BaTa₂Se₃S₃ (Cm) was studied in PET-MAD-S 1.6 (machine-learned potential) (remark: doubtful: the cell and its end members may not have kept one structure), where its energy of mixing from BaTa2S6 and BaTa2Se6 in the C2/m structure equals -5.981 meV/atom.